First-principles data

According to r²SCAN, BaGeS<sub>4</sub>Sr (P2<sub>1</sub>/m, #11) (-0.8% uniaxial strain along [100]) has a hole effective mass (harmonic mean over directions) of 0.729 mₑ, an energy difference ΔE with respect to the unstrained lattice of 0.245 meV per atom and an axial stress under uniaxial loading (tensile positive) of -0.313 GPa.
According to PET-OMat-S (machine-learned potential), CoSi<sub>2</sub>Ta<sub>5</sub> (P-4m2, #115) has a formation energy of -0.23 eV per atom.
At the PBEsol+U level, Eu2H3Cl (P-3m1) shows a net spin moment of 2.33 Bohr magnetons per atom.
At the HSE12s level, C4N5S3 (P-1) (at 4 GPa) shows a computed bandgap energy of 0.00 eV.
At the PBEsol level, CoFe<sub>14</sub>Mn (I4/mmm, #139) shows a formation energy of 0.02 eV per atom.
At the HSE06 level, AgCl<sub>6</sub>FrGaK (F-43m, #216) shows a computed bandgap energy of 2.49 eV.
At the LDA level, WNiGa (Cmmm) (on the lattice of WNiAl) shows a D(E) averaged from about 0.2 eV below to about 0.2 eV above E<sub>F</sub> of 0.595 states/eV per atom.
According to PBEsol, Au2Cu7Sn3 (P3m1) has a V/N of 15.9 Å3/atom.
According to PBEsol+U, a two-dimensional crystal of ClCrO has a net spin moment of 1.00 Bohr magnetons per atom.
At the PET-OMAD-S (machine-learned potential) level, HfMo<sub>3</sub>N<sub>4</sub> (C2/m, #12) (-2% uniaxial strain along [001]) shows a V/N of 10.2 Å3/atom.
At the r²SCAN level, TaNb5W4Co2 (I4mm) (on the lattice of TaNb5W4Mo2) shows an average nearest-neighbor distance ⟨d<sub>NN</sub>⟩ of 2.780 Å and a mean distance d<sub>avg</sub> of the 8 nearest atoms from the Co site of 2.758 Å.
When O7P2Si (AIII, monoclinic, P21/c) is measured, the density is 3.046 g/cm³ (single crystal, X-ray density, X-ray diffraction). At the PBEsol level, O<sub>7</sub>P<sub>2</sub>Si (P6<sub>3</sub>/m, #176) shows a lattice parameter a of 4.739 Å, a c-axis lattice parameter of 12.05 Å, a ρ<sub>calc</sub> of 2.862 g/cm³, an average nearest-neighbor distance ⟨d<sub>NN</sub>⟩ of 1.550 Å, a shortest bond length from P to its first coordination sphere of 1.521 Å and a longest P–neighbour distance in the first coordination sphere of 1.569 Å.
According to PBEsol, RuIn3 (P42/mnm) (+0.5% uniaxial strain along [100]) has a V/N of 22.1 Å3/atom.
At the r²SCAN level, Cd<sub>3</sub>Hg<sub>4</sub>Se<sub>2</sub>Te<sub>5</sub> (R3m, #160) shows a lattice parameter a of 4.566 Å, a c-axis lattice parameter of 78.10 Å, a ρ<sub>calc</sub> of 6.837 g/cm³ and an average nearest-neighbor distance ⟨d<sub>NN</sub>⟩ of 2.769 Å.
At the PBEsol+DMFT level, Se<sub>8</sub>SnTa<sub>2</sub>V (P3m1, #156) (-2% uniaxial strain along [11-20]) shows a highest long-lived on-site d-electron moment in the paramagnetic (PM) phase of 1.213 Bohr magnetons, a max. d-shell μ<sub>inst</sub> of 2.132 Bohr magnetons and an effective mass enhancement of 1.719.
At the HSE06 level, ZrFeS2 (Pmma) (remark: not the ground state) shows a computed bandgap energy of 0.00 eV.
According to PET-OMat-S (machine-learned potential), Ge<sub>3</sub>Mo<sub>4</sub>Ti (I4/mmm, #139) has a V/N of 15.4 Å3/atom.
According to r²SCAN, BaCu<sub>2</sub>InSSe<sub>3</sub> (Cm, #8) (-3% uniaxial strain along [010]) has a lattice parameter a of 8.666 Å, a cell length b of 9.336 Å, a c-axis lattice parameter of 6.497 Å, a ρ<sub>calc</sub> of 5.484 g/cm³, an average nearest-neighbor distance ⟨d<sub>NN</sub>⟩ of 2.529 Å and a shortest bond length from Ba to its first coordination sphere of 3.165 Å.
At the MACE-MPA-0 (machine-learned potential) level, GeSSeSn (P2/m, #10) (remark: without LO-TO splitting) shows a maximum zone-center phonon frequency (no LO-TO splitting) of 207 cm-1.
At the PET-OMat-S (machine-learned potential) level, Na<sub>2</sub>O<sub>6</sub>RuSc (P4/mmm, #123) (P4/mmm order with 33% unlike pairs) shows a V/N of 12.7 Å3/atom.
At the LDA level, Ag<sub>6</sub>Si (R-3m, #166) shows a V/N of 15.8 Å3/atom.
According to WC, F<sub>6</sub>NiPb<sub>2</sub> (P-3m1, #164) (remark: doubtful) has a hole effective mass (harmonic mean over directions) of 7.697 mₑ.
According to HSE06, Ba2La2O5 (P4/mmm) has a V/N of 20.4 Å3/atom.
At the r²SCAN level, Au<sub>8</sub>Rh (I4/mmm, #139) shows a V/N of 17.1 Å3/atom.